Q: What does r2SCAN give for HfMnSi (P4/nmm, No. 129)?
A: The calculated band gap including spin-orbit coupling is 0.00 eV.

Q: What does r2SCAN+rVV10 give for Rb3LaBr6 (P2_1/c, No. 14)?
A: The dNN(La–Br) is 2.93 Å and the dNN(Rb–Br) is 3.32 Å.